DFT results

r2SCAN predicts that Pb2Sn2SeTe3 (C2/m) has a volume of 32.2 Å³ per atom.
HSE06 predicts that the (110) surface of Rh5NiAl4 (P4/mmm) (6.3 Å film) has a magnetic moment of 0.20 μB per atom.
WC predicts that neutral O in an interstitial position in Si7CGe6 (R3) (28-atom supercell, referenced to the pure elements) (remark: doubtful: it includes the strain energy of another functional's geometry) has a formation energy of -2.00 eV.
BEEF-vdW predicts that neutral interstitial F in K3NaP2O6F2 (P-3m1) (42-atom supercell, referenced to the pure elements) (remark: doubtful: it includes the strain energy of another functional's geometry) has a formation energy of -0.20 eV.
HSE06 predicts that a neutral C-on-N antisite (site 2 of 5) in Nb6WC2N5 (P1) (28-atom cell, from the pure elements) (remark: doubtful: it includes the strain energy of another functional's geometry) has a formation energy of 1.82 eV.
r2SCAN predicts that neutral antisite Mo on the Be sublattice (12-fold site) in Be12Mo (I4/mmm) (in the molybdenum-rich limit, using a cell of 52 atoms) has a formation energy of 3.57 eV.
optB86b-vdW predicts that the neutral Hf vacancy in Hf2Zr2Al3 (Cmmm) (simulation box of 28 atoms) has a density of states within about 0.4 eV of the Fermi level of 0.709 states/eV per atom.
HSE06 gives the neutral Be vacancy in CsBe2I5 (C2) (32-atom supercell, referenced to the pure elements) (remark: doubtful: it includes the strain energy of another functional's geometry) a formation energy of 3.15 eV.